DFT results

1. [Hg(C2H4NO2)2] in aqueous solution, seesaw, singlet, ligand bound by 2 amine N and 2 carboxyl O; ligand, in any protonation state: glycinate: B3LYP-D4/C-PCM with 12 explicit outer waters average distance from mercury to the coordinated amino nitrogen 2.130 Å, mean length of the Hg–O bonds to the ligand's carboxyl donors 2.578 Å, number of hydrogen bonds accepted from the solute by outer-shell water molecules 4, hydrogen-bond number N_HB (donor: outer waters, acceptor: solute) 5